| Compound | Symmetry | System | Method | Remark | Result |
|---|---|---|---|---|---|
| BaHf2O6Sr | P4/mmm, tetragonal | +0.75% biaxial strain in the (001) plane | PET-OMAD-S (machine-learned potential) | - | cell volume per atom 14.2 Å3/atom |
| GeNi3PtSi3 | Pm, monoclinic | -1.5% uniaxial strain along [001] | DFT-PBE | - | density of states within about 0.2 eV of the Fermi energy 0.311 states/eV per atom; strain energy per atom 1.238 meV atom⁻¹; stress along the uniaxial loading direction (positive for tension) -2.089 GPa |
| BP2Sb | P3m1, trigonal | - | DFT-r2SCAN | without LO-TO splitting | highest phonon wavenumber at q = 0 (without LO–TO splitting) 641 cm^-1 |
| Al3Cu2Ga | Pmmm, orthorhombic | - | PBE+D3(BJ) | - | cell volume per atom 15.8 Å3/atom |